Simulation summary

ωB97M-V//r2SCAN+rVV10 run on methylated amorphous SiO2 (a model of SiOCH), with 2.8 Si-CH3 and 1.4 OH per nm², full inhibitor layer of aniline (bound by aniline → C6H6N* + H*, opening a bond of the surface), 1.45 nm² cell, 4.1 molecules per nm² (remark: r2SCAN+rVV10 missed its lab check on layers' densities and losses; one patch of a glass that a learned potential made; sensitive to the site; the slab may have a lower form; this layer may not form) finished: mean reaction energy per molecule = -0.52 eV
rev-vdW-DF2//r2SCAN+rVV10 run on bare molybdenum(110), full inhibitor layer of butyltrihydroxysilane (bound by Si(nBu)(OH)3 → SiC4H11O3* + ½ H2), 1.54 nm² slab cell, inhibitor loading 5.2 molecules/nm² (remark: r2SCAN+rVV10 missed its lab check on layers' densities and losses; its electronic state is in doubt) finished: mean reaction energy per molecule = -2.39 eV